With r2SCAN+rVV10, we obtain for the point defect As$_\text{S}$ in orthorhombic Sb$_2$S$_3$ (on the 4c site with 3 Sb neighbours at a mean 2.72 Å) a Bader charge of the As atom (defect charge +5) of 0.82 e and a Bader charge of the As atom (defect charge -1) of -0.62 e.
Calculations on the reaction Mn* + Cl* + H2(g) → MnH* + HCl(g) at a top Mn atom (originally bonded to 5 Cl) on MnCl2(10-14) (1.58 nm² cell) with ωB97M-V//r2SCAN+rVV10 (remark: not checked against measurements) yield a reaction energy of the ligand's uptake of 1.97 eV.
With RPBE on rescaled r2SCAN geometries, we obtain for a free-standing [110] NW (diameter 0.8 nm) of HfN (Fm-3m, #225) (14 atoms per repeat, as Hf7N7) (remark: another spin state competes) a largest atomic magnetic moment of 0.42 μB, a lowest atomic magnetic moment (negative if opposed to the largest) of -0.22 μB and a net sum of the atomic magnetic moments (per 14-atom cell) of 0.27 μB.
Calculations on an N atom (bonded to 2 C and Si, and to Mo of the surface) of intact adsorbed SiH3(NEt2) on bare (110)-oriented molybdenum surface (coverage 0.89 per nm²) with r2SCAN ΔSCF on r2SCAN+rVV10 geometries (remark: its lab check passed, but had no case like this; at best metastable, as a reacted form is lower) yield a core-level N 1s binding energy (from the Fermi level, calibrated to one measured line) of 398.67 eV.
Calculations on an O atom (bonded to 4 In; 3.24 Å from the defect) at an O vacancy holding one H (charge -1; as H on metal; the missing O was bonded to 3 In; nearest metals In at 1.9 Å, In at 2.0 Å, In at 2.4 Å, In at 3.0 Å and Ga at 3.5 Å) in amorphous mixed oxide of indium, gallium and zinc in the atomic proportions 3:2:1 with DFT (r2SCAN) (remark: such values missed their lab check; a learned potential made the glass; metals trap two of the electrons, and in HSE06 such forms are almost never as stable as charge +1) yield a quadrupole coupling C_Q of ¹⁷O of 1.72 MHz and a field-gradient asymmetry η of 0.77.
With DD-r2SCAN, we obtain for the point defect Ta$_\text{Al}$ in corundum (Al$_2$O$_3$) (net spin 1 μB at charge -3 and 0 μB at charge -4, in a metastable form at charge -4) (remark: one charge is never the lowest (negative U); such barriers missed their lab check, and real ones can be far lower) a classical capture barrier from the configuration-coordinate curves (electron capture at charge -3) of 0.04 eV and a Marcus capture barrier (electron capture at charge -3) of 0.04 eV.
Calculations on the reaction Be (adatom) + Ga (top layer) → Be (top layer) + Ga (adatom) (an adatom's exchange into the top layer) on clean GaP(110) (1.25 nm² cell) with transition-state theory on RPBE//r2SCAN+rVV10 (remark: not checked against measurements) yield a log10 of the rate constant of crossing the barrier in s⁻¹ (400 °C) of 9.8, a log10 of the rate constant of crossing the barrier in s⁻¹ (550 °C) of 10.3 and a log10 of the rate constant of crossing the barrier in s⁻¹ (700 °C) of 10.7.
With HSE06 on r2SCAN geometries, we obtain for an H atom (neighbours Ga at 1.61 Å (which has 3 O), Ga at 2.03 Å (4 O); nearest O at 2.61 and 2.63 Å) at an O vacancy holding one H (charge 0; as H on metal; the missing O was bonded to 3 Ga; nearest metals Ga at 2.0 Å, Ga at 2.0 Å, Ga at 2.1 Å, Ga at 3.2 Å and Ga at 3.4 Å) in amorphous Ga-Zn oxide (Ga:Zn = 5:1) (remark: a learned potential made the glass; it may ionize in a larger cell; this form is never the stable one in HSE06) a net s spin on the atom (in its PAW sphere) of 0.004 electrons.